Computed values

r²SCAN gives ZnAlN (P6$_{3}$mc) a formation energy per atom of -0.6 eV/atom.
r²SCAN predicts that Mn$_{2}$CoGa (Cmcm) has a formation energy per atom of -0.3 eV/atom.
r²SCAN predicts that Y3NiHfN5 (P21/c) has a formation energy per atom of -1.6 eV/atom.
r²SCAN predicts that CuHfVO$_{5}$ (P$\bar{1}$) has a formation energy per atom of -2.6 eV/atom.
r2SCAN+rVV10 gives MgNi$_{2}$Bi (P3) a formation energy per atom of -0.1 eV/atom.
r2SCAN+U gives lutetium cobaltite (P6$_{3}$cm) a formation energy per atom of -2.5 eV/atom.
r²SCAN gives cesium hexafluorosilicate (Fm$\bar{3}$m) a formation energy per atom of -3.4 eV/atom. Measurements on it find a formation enthalpy of -2801 kJ/mol (298 K).
PBEsol gives Mn2Fe2AlB4 (Immm) a formation energy per atom of -0.5 eV/atom.
r2SCAN+U+rVV10 gives delafossite copper gallium oxide a formation energy per atom of -1.6 eV/atom.
optB86b-vdW predicts that Cu$_{2}$GeSb$_{2}$S$_{6}$ (I$\bar{4}$2m) has a formation energy per atom of -0.3 eV/atom.
r2SCAN+rVV10 predicts that BiSc$_{2}$F$_{3}$ (Amm2) has a formation energy per atom of -3.0 eV/atom.
r2SCAN+rVV10 gives SnNbF6 (P-3) a formation energy per atom of -3.0 eV/atom.
r2SCAN+rVV10 predicts that Sr$_{2}$NiN$_{2}$ (I4/mmm) has a formation energy per atom of -0.8 eV/atom.
r2SCAN+rVV10 predicts that Ti$_{4}$CO$_{2}$ (P$\bar{3}$m1) has a formation energy per atom of -2.0 eV/atom.
r2SCAN+rVV10 gives LaAlSiS$_{5}$ (P2$_{1}$/c) a formation energy per atom of -1.5 eV/atom.
r²SCAN gives Sr$_{2}$ZrSe$_{4}$ (Cm) a formation energy per atom of -2.0 eV/atom.
r2SCAN+U predicts that Ti$_{2}$GeO$_{5}$ (P2$_{1}$/c) has a formation energy per atom of -2.8 eV/atom.
r²SCAN predicts that LaPd$_{6}$Si$_{3}$ (Pnma) has a formation energy per atom of -0.8 eV/atom.
r2SCAN+rVV10 gives RhTiS$_{3}$ (P1) a formation energy per atom of -1.1 eV/atom.
r2SCAN+rVV10 gives ScTi$_{3}$Sb$_{4}$ (C2/m) a formation energy per atom of -0.7 eV/atom.
HSE06 gives LiInGe2P4 (I-4) a formation energy per atom of -0.3 eV/atom.
r²SCAN gives Ca$_{4}$C$_{3}$ (P$\bar{1}$) a formation energy per atom of -0.1 eV/atom.
r²SCAN predicts that AlPO4 (P32) has a formation energy per atom of -2.6 eV/atom. Experiment gives AlPO4 (phase not stated) a formation enthalpy of -1733.8 kJ/mol, or -2.9949 eV/atom (single crystal, 298 K).
r²SCAN predicts that CaZn$_{2}$O$_{3}$ (Pmn2$_{1}$) has a formation energy per atom of -2.1 eV/atom.
r²SCAN gives RuNb$_{2}$O$_{6}$ (Pbcn) a formation energy per atom of -2.4 eV/atom.
r²SCAN predicts that Co$_{3}$Ni (Pm$\bar{3}$n) has a formation energy per atom of 0.1 eV/atom.
r2SCAN+rVV10 gives Mn$_{2}$GeTaSe$_{6}$ (Pnma) a formation energy per atom of -0.7 eV/atom.
r2SCAN+rVV10 gives PbSn$_{7}$S$_{8}$ (R3) a formation energy per atom of -0.5 eV/atom.
r²SCAN gives CaAuInO$_{4}$ (C2/c) a formation energy per atom of -1.6 eV/atom.
r²SCAN gives Sc$_{4}$B$_{3}$Bi (C2/m) a formation energy per atom of -0.7 eV/atom.
r²SCAN gives Ba$_{2}$ReCO$_{3}$ (Immm) a formation energy per atom of -1.7 eV/atom.
r²SCAN gives VMnIn$_{2}$ (P4mm) a formation energy per atom of 0.0 eV/atom.